First-principles data

formula	space group	system	functional	remark	result
Y₆CSe₅	C2/m	(010)-oriented surface, thickness t = 11.9 Å	LDA	-	computed VBM–CBM gap 0.00 eV
PdCo₃	I4/mmm	-	HSE06	doubtful: it relaxed to a cell whose proportions differ from the given one's by over 8%	N(E) within ~0.4 eV of EF 0.444 states/eV per atom; spin polarization near EF -57.51 %; maximum local spin moment 2.181 μ_B
CsRbHgTe	F-43m	neutral Cs-on-Rb antisite, 32-atom cell, from the pure elements	r2SCAN	-	defect formation energy -0.08 eV
Ca4Pt2Pd	R-3m	(10-11) surface, 8.3 Å film	PBEsol	-	work function φ 2.49 eV
RuFeCr₂V₁₂	I4/mmm	-	r2SCAN	doubtful: two programs disagree under PBEsol	optical constant n at 589 nm 3.749; k at 589 nm 4.028; optical constant n at 193 nm 0.669; k at 193 nm 2.434
InNi₂La	P6₃/mmc	barium dopant on a lanthanum site (Ba_La), site fraction 1/8	BEEF-vdW	-	N(E) within ~0.4 eV of EF 0.750 states/eV per atom
RhIrW₂	I4/mmm	(100)-oriented surface, thickness t = 3.9 Å	r2SCAN+D3(BJ)	-	surface formation energy 3.68 J/m^2
CuPt₇	Fm3̄m	-	SOGGA11	-	N(E) within ~0.4 eV of EF 1.237 states/eV per atom
GaAg₂SrGe	I4mm	(100)-oriented surface, thickness t = 4.5 Å	HSE06	-	work function φ 3.58 eV
Cd₂MgSe₃	P3̄m1	(101̄0)-oriented surface, thickness t = 13.7 Å	r2SCAN	-	surface formation energy 0.66 J/m^2
Cu₂RhHf₃	P4/mmm	(101)-oriented surface, thickness t = 9.2 Å	HSE06	-	N(E) within ~0.2 eV of EF 0.604 states/eV per atom
SrTeO₄	P2/c	(010)-oriented surface, thickness t = 12.1 Å	PBEsol+D3(BJ)	-	conduction band minimum below the vacuum level 3.45 eV